Calculated properties

We ran r2SCAN+rVV10 on CF3COOH/Co(0001), clean surface (adsorbed without dissociation, 1.19/nm²) and found that its minimum O-Co distance between adsorbate O and surface Co is 1.99 Å, its minimum C-Co distance between adsorbate C and surface Co is 1.92 Å, its maximum change in C–O bond length upon adsorption is 0.184 Å, its largest change in C–C bond distance upon adsorption is -0.023 Å and its maximum change in C–F bond length upon adsorption is 0.015 Å.